rutile GeO2, Hg dopant on a Ge site (HgGe), charge -1, spin 1/2, about D2h symmetry, nucleus: Hg with 6 O at 2.09 to 2.15 Å, part of the defect and with the most spin by HSE06 (remark: the isotropic part lacks core polarization) → ¹⁹⁹Hg isotropic hyperfine parameter a -1497 MHz, anisotropic ¹⁹⁹Hg hyperfine constant b (A∥ = a + 2b) -185 MHz